DFT results

Q: What does r2SCAN with semicore states give for an O atom (bonded to 3 In at 2.09 to 2.23 Å) in a-InGaZnO4 obtained at a quenching rate of 270 K ps⁻¹ (melt-quench model no. 4, without defects) (remark: such values missed their lab check; a learned potential made the glass)?
A: The ¹⁷O quadrupole coupling C_Q (eQV_zz/h) is 3.67 MHz.